First-principles data

gaseous SiHMeCl2, name: dichloro(methyl)silane by B2GP-PLYP-D3(BJ)//ωB97X-D3(BJ) (remark: not checked against measurements) -> vertical ionisation energy (VIE) 11.17 eV, adiabatic ionisation potential (AIP) 10.53 eV
La<sub>2</sub>CuGe<sub>6</sub> (No. 38), structure optimized with r2SCAN, axes chosen so that c > a > b by hybrid DFT (HSE06) -> specific Sharvin conductance, (111) plane 0.310 ×10¹⁵ S/m²
InGaZnO4 (P2/m), interstitial F, Ga and Zn ordered in rows, charge 0, spin 1/2, about Cs symmetry, nucleus: O with 2 Ga at 1.81 to 2.00 Å, with the most spin by PBEsol on HSE06 geometries -> ¹⁷O isotropic hyperfine coupling constant -20.4 MHz, ¹⁷O anisotropic HFCC A<sub>aniso</sub> (A∥ = A<sub>iso</sub> + 2A_aniso) -76.4 MHz, quadrupolar coupling constant χ of oxygen-17 -6.40 MHz, Voronoi spin population of the atom 0.479 electrons
dissociation of [TaF<sub>4</sub>(OH)<sub>2</sub>]⁻ into [TaOF<sub>4</sub>(OH)]²⁻ and H⁺ in water by PBE0-D3(BJ)/SMD//B3LYP-D4 with 12 explicit outer waters (remark: the same calculation in ωB97M-V/SMD missed its lab check; the method's mean absolute error on like measurements is 2.2 log units) -> pKa value at 25 °C 5.0
zincblende InP (No. 216), B dopant on an In site, with 1 × 10²⁰ cm⁻³ of charge-neutral defects by HSE06 (partly with r2SCAN force constants) + T-matrix and Boltzmann transport (remark: the same calculation in r2SCAN missed its lab check) -> decrease in the lattice contribution to the thermal conductivity at 300 K 60 %, defect contribution to the thermal resistivity at 300 K 21 m K/kW
Al7BN8 (Cm), Ga on Al's site, an ordered alloy, on the 4b site with 4 N neighbours at a mean 1.90 Å by DFT (r2SCAN) (remark: this charge state isn't settled) -> d<sub>NN</sub>(Ga–N) at q = -2 1.89 Å, off-centre displacement of the Ga atom at charge -2 0.02 Å
CuAl (No. 12), Ni dopant on an Al site, Al 4i site having Cu as its 1NN at 2.50 Å, cell setting with β = 125° by RPBE + defect scattering theory (remark: not checked against measurements) -> direction-averaged residual resistivity per atomic percent in the dilute limit 7.49 μΩ cm per at.%
non-crystalline In–Ga–Zn oxide with [In]:[Ga]:[Zn] = 1:1:2, O atom (neighbours Ga at 1.82 Å (which has 4 O), Zn at 1.89 Å (4 O), Zn at 2.03 Å (4 O)), melt-quench model no. 3, without defects by DFT (r2SCAN) (remark: not checked against measurements; a learned potential made the glass) -> initial-state chemical shift of the O 1s binding energy from its mean in the defect-free film -0.66 eV
quartz (SiO<sub>2</sub>) (No. 154), H interstitial defect next to a C dopant on an O site, spin magnetic moments of 0 and 1 μB in charge states +1 and 0, respectively by HISS (remark: this method missed its lab check) -> (+1/0) donor level above the valence band 2.20 eV, (+1/0) donor level below the conduction band 6.78 eV
gas-phase reaction e + SnHF → SnH + F⁺ + 2e by CCSD(T)//ωB97X-D3(BJ) (remark: not checked against measurements) -> minimum energy thermochemically required for the reaction at 0 K 22.27 eV
the gas-phase dissociative electron attachment e⁻ + In(allyl)3 → In(allyl)2 + allyl⁻ by B2GP-PLYP-D3(BJ)//ωB97X-D3(BJ) (remark: not checked against measurements) -> minimum energy thermochemically required for the reaction at 0 K 1.44 eV
bare bixbyite In2O3(111), Cl atom (in ClMoO2; bonded to Mo) of the adsorbed product of the step MoO2Cl2 → MoO2Cl* + Cl*, coverage 0.56 per nm² by r2SCAN on r2SCAN+rVV10 geometries (remark: the product may have lower forms) -> initial-state Bader charge of Cl (no core hole) -0.48 e, Cl Bader charge (core-hole state, incl. hole charge) 0.15 e, Bader electrons gained by the adsorbate upon core-hole creation (overestimates the charge transfer) 0.29